DFT results

crystal, system, method, remark, "per-molecule reaction energy ΔEr (from the uncoated surface and gaseous reactant, ΔEr < 0 favorable) [eV]"
"silanol-terminated alpha-quartz SiO2(0001) (9.7 OH nm⁻², all geminal)", "ordered monolayer of the aminosilane C16H34F3NSi (O-H* + R-SiMe2(NMe2) → O-SiMe2R* + HNMe2, R = 12,12,12-trifluorododecyl), packing density 1.95 molecules/nm², 2 per supercell", r2SCAN+rVV10 on rev-vdW-DF2 geometries, not checked against measurements, -1.35